Computed values

DFT-r2SCAN predicts that the (101) surface of Sc2RuTe2 [I-42d] has a surface energy of 0.82 J/m2.

DFT-r2SCAN predicts that the (100) face of Cu17SiP9 [I-4m2] has a surface energy of 0.93 J/m2.

r²SCAN+rVV10 predicts that the (102) face of Ba2O [P4/nmm] has a surface energy of 0.37 J/m2.

DFT-r2SCAN gives the (210) face of MnAs2 [Pa-3] a surface energy of 0.86 J/m2.